DFT results

formula, space group, functional, result
MgHfCo2, Fm-3m, RPA@r2SCAN, formation energy -0.2 eV per atom
ReMoP₂, P6₃/mmc, AM05+SOC, density of states within about 0.2 eV of the Fermi level 0.404 states/eV per atom